Calculated properties

formula  space group  functional  remark  ΔE_mix vs. P4/mmm RhNiMg2 and P4/mmm RhNiIn2 [meV atom⁻¹]
RhNiMgIn  Pmmm  RPA@r2SCAN  doubtful: the cell and its end members may not have kept one structure  -64.52